Computed values

Task: estimate the GGA-PBEsol result for MnCo2Ni4Pt (Fmm2).
Answer: formation energy from the elements 0.0 eV/atom

Q: What does GGA-PBEsol give for Ag2SiSTe2 (Cmc2_1)?
A: The formation energy from the elements is -0.1 eV/atom.

Task: estimate the mBEEF result for FrNa2P (Pmmn).
Answer: formation energy from the elements -0.4 eV/atom

Q: What does PET-MAD-S 1.6+D3(BJ) (machine-learned potential) give for Cu3Al2InSe6 (C2)?
A: The formation energy from the elements is -0.6 eV/atom.

Task: estimate the r2SCAN+SOC result for Rb2LiAlF6 (P-3m1) (remark: doubtful: it includes the strain energy of another functional's geometry).
Answer: formation energy from the elements -3.4 eV/atom

Q: What does vdW-DF-C09 give for ordered Hf0.8Zr0.2SSe (Cm) (remark: doubtful: it includes the strain energy of another functional's geometry)?
A: The formation energy from the elements is -1.6 eV/atom.

Q: What does PET-OMat-S+D3(BJ) (machine-learned potential) give for ordered Y2ZnSn0.5Si0.5N4 (Cm)?
A: The formation energy from the elements is -1.0 eV/atom.

Q: What does HSE give for PtSbSe (P3m1) (remark: doubtful: it includes the strain energy of another functional's geometry)?
A: The formation energy from the elements is -0.4 eV/atom.

Task: estimate the r²SCAN result for SrZnSb2 (I4/mmm).
Answer: formation energy from the elements -0.7 eV/atom

Q: What does GGA-PBEsol give for AlIn4GaP4As2 (Cm)?
A: The formation energy from the elements is -0.3 eV/atom.

Q: What does r²SCAN give for BeP2 (C2/c)?
A: The formation energy from the elements is -0.4 eV/atom.

Q: What does GGA-PBEsol give for CuAgSn2Zn2Mn2Se8 (C2)?
A: The formation energy from the elements is -0.3 eV/atom.

Q: What does optB88-vdW give for LaAuCuGa2 (P4/nmm) (remark: doubtful: it includes the strain energy of another functional's geometry)?
A: The formation energy from the elements is -0.5 eV/atom.

Q: What does MACE-MPA-0 (machine-learned potential) give for Ta4IrPdNi2Si8 (Cm) (remark: doubtful: it relaxed to a cell whose proportions differ from the given one's by over 8%)?
A: The formation energy from the elements is -0.4 eV/atom.

Q: What does r²SCAN give for Zr2MoGe2 (P4/mbm)?
A: The formation energy from the elements is -0.7 eV/atom.

Q: What does HSE give for Ti8Ta6Al (R-3) (remark: doubtful: it includes the strain energy of another functional's geometry)?
A: The formation energy from the elements is 0.0 eV/atom.

Q: What does PET-OMat-S (machine-learned potential) give for Pt7Ag6 (R-3m)?
A: The formation energy from the elements is 0.0 eV/atom.

Task: estimate the r²SCAN result for Mo4Al3SiGe4 (Imm2).
Answer: formation energy from the elements -0.2 eV/atom

Q: What does DFT-LDA give for Zr2TiS3Se3 (Cm) (remark: doubtful: it includes the strain energy of another functional's geometry)?
A: The formation energy from the elements is -1.5 eV/atom.

Task: estimate the GGA-PBEsol result for TiTaMoAl (P4mm).
Answer: formation energy from the elements -0.3 eV/atom

Q: What does HSE give for ordered In0.75Ga0.25P0.25Sb0.75 (R3m) (remark: doubtful: it includes the strain energy of another functional's geometry)?
A: The formation energy from the elements is -0.2 eV/atom.

Q: What does RPA@r2SCAN give for CoRhNi4Si6 (I4/mmm)?
A: The formation energy from the elements is -0.2 eV/atom.

Task: estimate the PBEsol+D3(BJ) result for AuAlS2 (P4_2/m) (remark: doubtful: it includes the strain energy of another functional's geometry).
Answer: formation energy from the elements -0.6 eV/atom

Q: What does PET-OMat-S+D3(BJ) (machine-learned potential) give for BiSb3S2Se2Te2 (Pm)?
A: The formation energy from the elements is -0.3 eV/atom.